Crystal; Symmetry; Theory; Calculated full band gap of the gapped spin channel [eV]
tetragonal Ruddlesden–Popper La4310; -; r²SCAN+U; 2.61
monoclinic bismuth manganite; #15; r²SCAN; 2.96
ZnFe5O8; F-43m; r²SCAN; 1.50
GaMnCa₂O₅; #46; r²SCAN; 3.14
Ti₂YO₅; #59; r²SCAN+U; 4.94
UHTeBr; #160; r²SCAN+rVV10; 1.84
Tc₂EuO₈; #164; r²SCAN+rVV10; 3.55
Co₃NiBaO₈; #166; r²SCAN; 1.05